We ran PBE0-D3(BJ) on r2SCAN+rVV10 geometries on one N2 molecule in SiO2 glass (most favorable site in one cell, center to nearest glass atom 3.22 Å before insertion, shortest contact after insertion 3.15 Å for N–O) (remark: not checked against measurements; a learned potential made the glass) and found that its solution energy (relative to the free gas, negative if bound) is -0.32 eV.